Simulation summary

At the DFT-HSE06 level, Ca2AgAuAs2 (space group P-6m2) shows a density of states within about 0.2 eV of the Fermi level of 0.016 states/eV per atom.
At the HSEsol level, the (10-10) surface of BaO (space group P63/mmc) (15.6 Å film) shows an electron affinity of 0.88 eV. Experiment gives BaO (Fm-3m) an electron affinity of 0.57 eV.